Computed values

Calculations on BaAs2 (P21/c) with r2SCAN+rVV10 shifted to the HSE06 gap yield a refractive index at long wavelengths of 3.28, an electronic permittivity of 10.7, a refractive index at 589 nm of 3.77, a birefringence at long wavelengths of 0.532, a birefringence at 589 nm of 0.711 and an onset of direct absorption at 1 per μm of 1.31 eV. Calculations on Na₂Tl₃AgCl₆ (C2/m, No. 12) with r2SCAN+rVV10 shifted to the HSE06 gap yield a refractive index at long wavelengths of 1.97, an electronic permittivity of 3.89, a refractive index at 589 nm of 2.04, a birefringence at long wavelengths of 0.057, a birefringence at 589 nm of 0.067 and a Abbe number of 20. With r2SCAN+rVV10 shifted to the HSE06 gap, we obtain for CH₅N₅O (Fdd2, No. 43) a refractive index at long wavelengths of 1.66, an electronic permittivity of 2.76, a refractive index at 589 nm of 1.68, a birefringence at long wavelengths of 0.202, a birefringence at 589 nm of 0.211 and a Abbe number of 39. With r2SCAN+U+rVV10 shifted to the HSE06 gap, we obtain for CrO(PO4) (P-1) a refractive index at long wavelengths of 2.22, an electronic permittivity of 4.91, a refractive index at 589 nm of 2.69, a birefringence at long wavelengths of 0.453, a birefringence at 589 nm of 0.876 and an onset of direct absorption at 1 per μm of 1.93 eV. Calculations on CeGaSn₂Cl₈ (P1̄, No. 2) with r2SCAN+U shifted to the HSE06 gap yield a refractive index at long wavelengths of 1.84, an electronic permittivity of 3.40, a refractive index at 589 nm of 1.88, a birefringence at long wavelengths of 0.046, a birefringence at 589 nm of 0.048 and a Abbe number of 30. With r2SCAN shifted to the HSE06 gap, we obtain for AcSnRuO6 (P-31c) a refractive index at long wavelengths of 2.16, an electronic permittivity of 4.68, a refractive index at 589 nm of 2.28, a birefringence at long wavelengths of 0.094, a birefringence at 589 nm of 0.129 and a Abbe number of 10. With r2SCAN shifted to the HSE06 gap, we obtain for YAgO₂ (R3̄m, No. 166) a refractive index at long wavelengths of 2.08, an electronic permittivity of 4.34, a refractive index at 589 nm of 2.16, a birefringence at long wavelengths of 0.073, a birefringence at 589 nm of 0.099 and a Abbe number of 19. With r2SCAN shifted to the HSE06 gap with spin–orbit coupling, we obtain for tetragonal bismuth oxyiodide a refractive index at long wavelengths of 2.77, an electronic permittivity of 7.69, a refractive index at 589 nm of 3.20, a birefringence at long wavelengths of 0.275, a birefringence at 589 nm of 0.468 and an onset of direct absorption at 1 per μm of 2.17 eV. Calculations on Ba4ZrOs3O12 (R-3m) with r2SCAN shifted to the HSE06 gap yield a refractive index at long wavelengths of 2.82, an electronic permittivity of 7.94, a refractive index at 589 nm of 1.98, a birefringence at long wavelengths of 1.162, a birefringence at 589 nm of 0.259 and an onset of direct absorption at 1 per μm of 1.38 eV. Calculations on Ge₂WF₈ (P1̄, No. 2) with r2SCAN+U+rVV10 shifted to the HSE06 gap yield a refractive index at long wavelengths of 1.72, an electronic permittivity of 2.96, a refractive index at 589 nm of 1.76, a birefringence at long wavelengths of 0.076, a birefringence at 589 nm of 0.089 and an onset of direct absorption at 1 per μm of 3.33 eV. With r2SCAN+rVV10 shifted to the HSE06 gap, we obtain for CaSn₃S₄ (Pm, No. 6) a refractive index at long wavelengths of 3.62, an electronic permittivity of 13.1, a refractive index at 589 nm of 4.38, a birefringence at long wavelengths of 0.295, a birefringence at 589 nm of 0.352 and an onset of direct absorption at 1 per μm of 0.94 eV. With r2SCAN+rVV10 shifted to the HSE06 gap, we obtain for Ca2InCl5 (Cmcm) a refractive index at long wavelengths of 1.81, an electronic permittivity of 3.27, a refractive index at 589 nm of 1.86, a birefringence at long wavelengths of 0.025, a birefringence at 589 nm of 0.026 and a Abbe number of 25. With r2SCAN shifted to the HSE06 gap, we obtain for ScInSeS (R3m, No. 160) a refractive index at long wavelengths of 3.00, an electronic permittivity of 8.99, a refractive index at 589 nm of 3.48, a birefringence at long wavelengths of 0.105, a birefringence at 589 nm of 0.111 and an onset of direct absorption at 1 per μm of 2.55 eV. Calculations on C₈H₁₂Br₂O (P1̄, No. 2) with r2SCAN+rVV10 shifted to the HSE06 gap yield a refractive index at long wavelengths of 1.72, an electronic permittivity of 2.94, a refractive index at 589 nm of 1.74, a birefringence at long wavelengths of 0.128, a birefringence at 589 nm of 0.138 and a Abbe number of 50. With r2SCAN+rVV10 shifted to the HSE06 gap, we obtain for C₁₅H₁₀F₂O (P1̄, No. 2) a refractive index at long wavelengths of 1.88, an electronic permittivity of 3.52, a refractive index at 589 nm of 1.99, a birefringence at long wavelengths of 0.657, a birefringence at 589 nm of 0.846 and a Abbe number of 8.4. Calculations on AuScS2 (P2/c) with r2SCAN shifted to the HSE06 gap yield a refractive index at long wavelengths of 2.69, an electronic permittivity of 7.26, a refractive index at 589 nm of 2.98, a birefringence at long wavelengths of 0.251, a birefringence at 589 nm of 0.331 and an onset of direct absorption at 1 per μm of 2.53 eV.